First-principles data

Compound; System; Theory; Remark; Result
Si0.5Ge0.5(100)-(2×1), with one H on each dimer atom; "C atom (in CH3; bonded to 3 H, and to Si of the surface) of reacted ZnMe2 (split into CH3Zn (on Ge) and CH3 (on Si)), coverage 0.82 per nm²"; HSE06 ΔSCF on r2SCAN+rVV10 geometries; "its lab check passed, but had no case like this; one random arrangement of the alloy; other products may be lower"; core-level C 1s binding energy (from the vacuum level of the adsorbate-free surface, calibrated to one measured line) 288.99 eV
SiO2(101) (α-cristobalite, OSiMe3: 2.4 nm⁻², OH: 2.4 nm⁻²); "C atom (in a molecule with no bond to the surface; bonded to H and 2 N; C-N 1.32 to 1.34 Å) of intact adsorbed 1,2,4-triazole, adsorbed at an areal density of 0.61/nm²"; HSE06 ΔSCF on r2SCAN+rVV10 geometries; "its lab check passed, but had no case like this; one of several forms of this termination"; core-level C 1s binding energy (from the vacuum level of the adsorbate-free surface, calibrated to one measured line) 291.81 eV
bare AlN(10-10) surface; C atom (bonded to 2 H and C, and to Al of the surface) of intact adsorbed AlEt3, adsorbed at an areal density of 1.08/nm²; PBEsol ΔSCF on r2SCAN+rVV10 geometries; "its lab check passed, but had no case like this; partly dissociated, with a bond stretched by over 18%; at best metastable, as a reacted form is lower"; core-level C 1s binding energy (from the vacuum level of the adsorbate-free surface, calibrated to one measured line) 289.33 eV
bare NiSi(010), in the setting Pnma, whose b is the shortest axis; "C atom (bonded to 2 H, N and C; C-N 1.47 Å, C-C 1.52 Å; one of 2 alike) of intact adsorbed SiH2(NEt2)2, coverage 0.44 per nm²"; PBEsol ΔSCF on r2SCAN+rVV10 geometries; "its lab check passed, but had no case like this; the thin slab distorts; the surface is metastable, as it has a lower form; a charge-transfer final state, so the main line may lie higher"; core-level C 1s binding energy (from the Fermi level, calibrated to one measured line) 286.17 eV
hydroxylated wurtzite ZnO(0001) surface with 5.6 OH per nm² in bridge sites; "C atom (in C6H15InN; bonded to 2 H and 2 C) of the adsorbed product of the step O-H* + InMe2(dmp) → O-InMe(dmp)* + CH4 (dmp = 3-dimethylaminopropyl), adsorbed at an areal density of 0.92/nm²"; HSE06 ΔSCF on r2SCAN+rVV10 geometries; "its lab check passed, but had no case like this; the slab has an unscreened polarization field; the slab's own field lowers the top's lines by roughly 0.2 eV against the substrate's; the product may have lower forms"; core-level C 1s binding energy (from the vacuum level of the adsorbate-free surface, calibrated to one measured line) 288.40 eV
hydroxylated m-ZrO2(-111) at a bridging OH coverage of 4.5 nm⁻²; C atom (bonded to 2 H, C and S) of intact adsorbed HexSH, adsorbed at an areal density of 0.75/nm²; PBEsol ΔSCF on r2SCAN+rVV10 geometries; "its lab check passed, but had no case like this; at best metastable, as a reacted form is lower"; core-level C 1s binding energy (from the vacuum level of the adsorbate-free surface, calibrated to one measured line) 290.27 eV
bare RuAl(110) surface; C atom (bonded to H and 2 C, and to Ru of the surface) of intact adsorbed (2,4-dimethylpentadienyl)(ethylcyclopentadienyl)ruthenium, adsorbed at an areal density of 1.00/nm²; RPBE ΔSCF on r2SCAN+rVV10 geometries; "its lab check passed, but had no case like this; partly dissociated, with a bond stretched by over 18%"; core-level C 1s binding energy (from the Fermi level, calibrated to one measured line) 284.15 eV
adsorbate-free Cu (111) facet; "C atom (bonded to O and 3 C; one of 4 alike) of intact adsorbed Hf(OtBu)4, adsorbed at an areal density of 0.67/nm²"; RPBE ΔSCF on r2SCAN+rVV10 geometries; "its lab check passed, but had no case like this; a charge-transfer final state, so the main line may lie higher"; core-level C 1s binding energy (from the Fermi level, calibrated to one measured line) 286.71 eV
bare InP(110) surface; "C atom (in C2H6In; bonded to 3 H and In; C-In 2.17 Å) of the adsorbed product of the step InMe3 → InMe2* + Me*, adsorbed at an areal density of 0.68/nm²"; r2SCAN ΔSCF on r2SCAN+rVV10 geometries; "its lab check passed, but had no case like this; the product may have lower forms"; core-level C 1s binding energy (from the vacuum level of the adsorbate-free surface, calibrated to one measured line) 288.79 eV
amorphous HfO2 surface with F at an areal density of 6.7 atoms/nm²; C atom (bonded to H and 2 C) of intact adsorbed hexafluoroacetylacetone (enol), adsorbed at an areal density of 0.84/nm²; HSE06 ΔSCF on r2SCAN+rVV10 geometries; "its lab check passed, but had no case like this; one small patch, and a learned potential made the glass; the surface is metastable, as it has a lower form; a bond of the surface opens"; core-level C 1s binding energy (from the vacuum level of the adsorbate-free surface, calibrated to one measured line) 290.56 eV
Ti3AlC(001)–amorphous HfO2–Ti3AlC(001) junction; "added C atom (bonded to 3 Ti at 2.07 to 2.22 Å, 2 Al at 2.11 to 2.17 Å and 1 Hf at 2.30 Å; 0.4 Å outside the electrode's outer plane) at C on O's site (0.4 Å outside the electrode's outer plane) in a stack"; r2SCAN ΔSCF; "atoms' shifts narrowly missed their lab check; one small model of the interface; includes a wider rearrangement of the stack; atoms move off their sites; the stack's own moments are left out"; "core-level C 1s binding energy (from the Fermi level, calibrated to one measured line) 282.62 eV; core-level C 1s binding-energy shift (relative to the mean line inside the electrode without the defect) 0.53 eV"
bare Al(111); "C atom (bonded to 2 F and C, and to Al of the surface; one of 2 alike) of intact adsorbed hexafluorobutadiene, coverage 0.91 per nm²"; PBEsol ΔSCF on r2SCAN+rVV10 geometries; "its lab check passed, but had no case like this; at best metastable, as a reacted form is lower"; core-level C 1s binding energy (from the Fermi level, calibrated to one measured line) 287.75 eV
pristine α-Al2O3(0001); C atom (bonded to H, C and 2 Co, and to Al of the surface) of intact adsorbed dicobalt hexacarbonyl tert-butylacetylene, adsorbed at an areal density of 0.73/nm²; HSE06 ΔSCF on r2SCAN+rVV10 geometries; "its lab check passed, but had no case like this; a bond of the surface opens"; core-level C 1s binding energy (from the vacuum level of the adsorbate-free surface, calibrated to one measured line) 290.28 eV
2×1-reconstructed Si(100) slab with both atoms of every dimer singly F-terminated; "C atom (bonded to 3 H and N; C-N 1.47 Å; one of 3 alike) of intact adsorbed HfCp(NMe2)3, adsorbed at an areal density of 0.85/nm²"; r2SCAN ΔSCF on r2SCAN+rVV10 geometries; "its lab check passed, but had no case like this; partly dissociated, with a bond stretched by over 18%; at best metastable, as a reacted form is lower"; core-level C 1s binding energy (from the vacuum level of the adsorbate-free surface, calibrated to one measured line) 291.31 eV
bare C54-TiSi2(001); "C atom (bonded to H, O and 2 C; one of 4 alike) of intact adsorbed Ti(OiPr)4, coverage 0.64 per nm²"; RPBE ΔSCF on r2SCAN+rVV10 geometries; "its lab check passed, but had no case like this; the thin slab distorts; the surface is metastable, as it has a lower form"; core-level C 1s binding energy (from the Fermi level, calibrated to one measured line) 286.36 eV
bare MgO(100); "C atom (bonded to 3 H and N; one of 8 alike) of intact adsorbed Sn(NMe2)4, coverage 0.71 per nm²"; HSE06 ΔSCF on r2SCAN+rVV10 geometries; its lab check passed, but had no case like this; core-level C 1s binding energy (from the vacuum level of the adsorbate-free surface, calibrated to one measured line) 290.20 eV
bare (101) surface of anatase TiO2; "C atom (bonded to 3 H and N; one of 2 alike) of intact adsorbed SiMe3(NMe2), adsorbed at an areal density of 0.86/nm²"; PBEsol ΔSCF on r2SCAN+rVV10 geometries; its lab check passed, but had no case like this; core-level C 1s binding energy (from the vacuum level of the adsorbate-free surface, calibrated to one measured line) 290.50 eV
bare GaN(10-10); "C atom (in CH3; bonded to 3 H, and to Ga of the surface; one of 2 alike) of reacted GaMe3 (split into CH3Ga (on Ga and N) and 2 × CH3 (on Ga)), coverage 1.01 per nm²"; r2SCAN ΔSCF on r2SCAN+rVV10 geometries; "its lab check passed, but had no case like this; other products may be lower"; core-level C 1s binding energy (from the vacuum level of the adsorbate-free surface, calibrated to one measured line) 288.40 eV
bare TiN(100); "C atom (bonded to H, 2 C and Mg; one of 6 alike) of intact adsorbed MgCp2, coverage 0.86 per nm²"; PBEsol ΔSCF on r2SCAN+rVV10 geometries; "its lab check passed, but had no case like this; partly dissociated, with a bond stretched by over 18%; the hole is probably overscreened in this small cell; a charge-transfer final state, so the main line may lie higher"; core-level C 1s binding energy (from the Fermi level, calibrated to one measured line) 285.35 eV
Ru(0001) surface with a monolayer of hydrogen adsorbed at fcc hollow sites; "C atom (in a molecule with no bond to the surface; bonded to 3 H and Si; one of 3 alike) of intact adsorbed SiMe3(NEt2), adsorbed at an areal density of 0.99/nm²"; PBEsol ΔSCF on r2SCAN+rVV10 geometries; "its lab check passed, but had no case like this; at best metastable, as a reacted form is lower; the hole is probably overscreened in this small cell; a charge-transfer final state, so the main line may lie higher"; core-level C 1s binding energy (from the Fermi level, calibrated to one measured line) 284.46 eV
hydroxylated hexagonal La2O3(0001) with a surface OH concentration of 10.0 × 10¹⁴ cm⁻²; "C atom (in C3H8AlO2; bonded to H, O and 2 C) of the adsorbed product of the step O-AlMe(OiPr)* + H2O → O-Al(OH)(OiPr)* + CH4 (earlier: AlMe2(OiPr) monomer binds at O-H and loses Me as CH4), adsorbed at an areal density of 0.83/nm²"; r2SCAN ΔSCF on r2SCAN+rVV10 geometries; "its lab check passed, but had no case like this; one of several forms of this termination; the surface is metastable, as it has a lower form; the product may have lower forms; a little less sure, as it converged slowly"; core-level C 1s binding energy (from the vacuum level of the adsorbate-free surface, calibrated to one measured line) 290.47 eV
bare β-Si3N4(0001); "C atom (in C12H9Co2O6; bonded to O and Co, and to N of the surface; one of 2 alike) of reacted dicobalt hexacarbonyl tert-butylacetylene (split into C12H9Co2O6 (on N and Si) and H (on N)), coverage 0.67 per nm²"; PBEsol ΔSCF on r2SCAN+rVV10 geometries; "its lab check passed, but had no case like this; the surface is metastable, as it has a lower form; other products may be lower; less sure, as electrons probably drifted into a level that the hole pulls down"; core-level C 1s binding energy (from the vacuum level of the adsorbate-free surface, calibrated to one measured line) 292.36 eV
hydroxylated rutile-phase SnO2(110) with 4.7 on-top OH and 4.7 bridging OH per square nanometre; "C atom (in C2H6Al; bonded to 3 H and Al; one of 2 alike) of the adsorbed product of the step O-H* + AlMe3 → O-AlMe2* + CH4, adsorbed at an areal density of 0.78/nm²"; PBEsol ΔSCF on r2SCAN+rVV10 geometries; "its lab check passed, but had no case like this; the product may have lower forms"; core-level C 1s binding energy (from the vacuum level of the adsorbate-free surface, calibrated to one measured line) 288.09 eV
Ge(100)-(2×1), with one Cl on each dimer atom; "C atom (in C8H24HfN4; bonded to 3 H and N; C-N 1.45 Å; one of 6 alike) of reacted Hf(NMe2)4 (turned into C8H24ClHfN4 (with Cl from the slab, on Ge)), coverage 0.78 per nm²"; r2SCAN ΔSCF on r2SCAN+rVV10 geometries; "its lab check passed, but had no case like this; other products may be lower"; core-level C 1s binding energy (from the vacuum level of the adsorbate-free surface, calibrated to one measured line) 290.75 eV